[r2SCAN+rVV10] monoclinic Cu24Sb8Te32Cl in No. 8, no spin: calculated electronic band gap = 0.0 eV
[RPBE] tetragonal Pd4Au3Al(114) surface in No. 139 (remark: on (114), next to Al, Au and Pd): final-state energy EFS for O2 dissociation (adjacent fragments, RPBE) = -2.27 eV